First-principles data

(100) 180° domain wall in tetragonal BaTiO₃, with a and b clamped to SrTiO3
functional: DFT-PBEsol
remark: the same calculation in r2SCAN+rVV10 missed its lab check
domain wall thickness 2ξ from a hyperbolic tangent fit: 2.2 Å